Simulation summary

HSE06 predicts that a V_N carrying 2 extra F atoms near the SiO2/GaN(1-100) heterointerface (in the GaN, 0.5 Å away from interface 1) (remark: one site in one model; this method missed its lab check) has an isotropic 69Ga hyperfine splitting constant of the atom bearing the most spin density, in the 0 charge state of 4339.5 MHz.
HSE06 predicts that an O vacancy–F complex in the interface region of Al2O3 on the Ga-terminated (001) surface of GaAs (0.1 Å into the amorphous Al2O3 from interface 1, the upper cation-terminated (001) face of GaAs against Al2O3) (remark: one site in one model; this method missed its lab check) has an isotropic 69Ga hyperfine splitting constant of the atom bearing the most spin density, in the 0 charge state of 3573.2 MHz.